First-principles data

Crystal, Symmetry, Case, Functional, Remark, Result
a-In–Ga–Zn–O with cation ratio In:Ga:Zn = 2:1:1, -, "In atom (bonded to 5 O and 1 H; to 5 O without the defect; 2.03 Å from the defect) at interstitial H (charge -1; as H on metal; nearest metals Ga at 1.8 Å, In at 2.0 Å, Zn at 2.5 Å, In at 3.1 Å and Ga at 3.2 Å)", LAK on r2SCAN geometries, "such values missed their lab check, which had only other elements; a learned potential made the glass; usually not the lowest form at this charge", quadrupole coupling C_Q of ¹¹⁵In 104 MHz
HfZrO4, Pc, "Pt on Hf's site, net spin 1 μB at charge -5 and 0 μB at charge -6", hybrid DFT (HSE06), it has rearranged away from the named sites; one charge is never the lowest (negative U); an unsure charge correction; the host also self-traps holes; such values missed their lab check, emission width at 0 K (hole capture at charge -6) 0.46 eV
gas-phase addition pathway from OsO4 + HCl to OsO3(OH)Cl, -, -, transition-state theory with Eckart tunneling on PW6B95-D3(BJ)//ωB97X-D3(BJ), not checked against measurements; may be far slower at low pressure, "log10 of the rate constant in cm³ molecule⁻¹ s⁻¹ (100 °C, high-pressure limit) -25.1; log10 of the rate constant in cm³ molecule⁻¹ s⁻¹ (200 °C, high-pressure limit) -22.4; log10 of the rate constant in cm³ molecule⁻¹ s⁻¹ (300 °C, high-pressure limit) -20.7; log10 of the rate constant in cm³ molecule⁻¹ s⁻¹ (400 °C, high-pressure limit) -19.4"
calcium-doped wurtzite Zn0.67Mg0.33O (8.33% of cation sites), -, "zero stress, single Zn28Mg16Ca4O48 SQS, monodomain state", DFT (LDA), not checked against measurements, elastic constant C11 200 GPa; elastic constant C12 123 GPa; elastic constant C13 111 GPa; elastic constant C33 170 GPa; elastic constant C44 41 GPa
AlMe2Cl/Si(110):H with one H on every top Si atom, -, "not dissociated, surface concentration 0.80E14 cm-2", HSE06-D3//r2SCAN+rVV10, "not checked against measurements; counts from the monomer, though the vapour can be largely dimers", adsorption energy (negative if bound) -0.61 eV
dissociation of an isolated Sn(allyl) molecule into atomic tin and an allyl radical, -, -, PBE0-D3(BJ)//ωB97X-D3(BJ), not checked against measurements; an atom's spin-orbit lowering may be too small, bond dissociation energy at 0 K 2.05 eV
elementary step Mo(CH3)* + * → Mo* + CH3* on Mo(321), -, -, optB88-vdW//rev-vdW-DF2, this method puts whole depositions too far uphill, reaction energy (each species adsorbed separately) -0.19 eV
gaseous AlMe2Ph, -, name: dimethyl(phenyl)aluminium, ωB97X-D3(BJ), -, zero-point energy 4.424 eV
one added water molecule (whole or as two hydroxyls) in amorphous In-Zn oxide (In:Zn = 5:1), -, "at a site beside a void where it rests at charge 0 as two hydroxyls, with O bonded to In at 2.17 Å, In at 2.30 Å, In at 2.34 Å, and O bonded to In at 2.17 Å, In at 2.32 Å, In at 2.58 Å", hybrid DFT (HSE06), "a learned potential made the glass; not checked against measurements, and a related check on crystals missed; one site in one model", energy as two hydroxyls less that as the whole molecule -0.31 eV
bare anatase TiO2(101), -, "N atom (in C6H18HfN3; bonded to 2 C and Hf, and to Ti of the surface; one of 2 alike) of the adsorbed product of the step Hf(NMe2)4 → Hf(NMe2)3* + NMe2*, coverage 0.86 per nm²", r2SCAN on r2SCAN+rVV10 geometries, the product may have lower forms, "Bader charge of N (ground state) -1.28 e; Bader charge of N (with the core hole, counting its charge) -1.21 e; adsorbate's gain of Bader electrons with the core hole (which overstates the charge transfer) 0.29"
V_O containing one H in amorphous In_3Ga_2Zn_1O_x, -, "charge -1, with H bonded to Ga at 1.63 Å, Zn at 2.25 Å, In at 2.42 Å, and 2.46 Å from the nearest O", DFT (r2SCAN), a learned potential made the glass; this method's wavenumbers just missed their lab check, highest harmonic wavenumber of H 1585 cm-1; Bader charge of H -0.46 e
cyclo-[CH2CH2CH2CH2CH2CH2] on Si-terminated Mo3Si(110), -, -, detailed balance with unit sticking on r2SCAN+rVV10//rev-vdW-DF2, the same calculation in rev-vdW-DF2 missed its lab check on binding energies, log10 of the desorption rate constant in s⁻¹ (200 °C) 10.0; log10 of the desorption rate constant in s⁻¹ (300 °C) 10.9; log10 of the desorption rate constant in s⁻¹ (400 °C) 11.5